According to r2SCAN meta-GGA, CrTiMo₂N₄ [P2/m] has a magnetic moment of 0.0 μB/atom.

According to GGA-PBE, NiPtCoRu [Pmmm] (remark: not the ground state) has a magnetic moment of 0.7 μB/atom.

According to GGA-PBEsol, Mn6SiSnC2 [P4/mmm] (on the lattice of Mn6GaSnC2) has a magnetic moment of 0.6 μB/atom.

According to GGA-PBEsol, Fe3CoNi [Fmm2] (-3.6% biaxial strain in the (100) plane) has a magnetic moment of 1.9 μB/atom.

According to GGA-PBEsol, MoCrN₂ [R-3m] (lattice parameters set to CrNbN₂ values) has a magnetic moment of 0.6 μB/atom.

At the GGA-PBEsol level, V₂Al₃As₃ [R32] (AFM, alternating (10-10) planes) shows a magnetic moment of 0.0 μB/atom.

According to GGA-PBE, Fe₈MnZr₃ [R3m] has a magnetic moment of 1.4 μB/atom.

At the vdW-DF-C09 level, PtTiTe₄ [P2/m] shows a magnetic moment of 0.0 μB/atom.

According to HSE06 hybrid DFT, a 2D sheet of MoSTe (lattice parameters set to HfSTe values) has a magnetic moment of 0.7 μB/atom.

At the PW91 level, Fe6CoPt [P4/mmm] (+0.8% biaxial strain in the (100) plane) shows a magnetic moment of 2.3 μB/atom.

At the r2SCAN meta-GGA level, CoPbGe2O7 [Cmcm] shows a magnetic moment of 0.0 μB/atom.

At the DFT-LDA level, CoMnTe [F-43m] shows a magnetic moment of 1.3 μB/atom.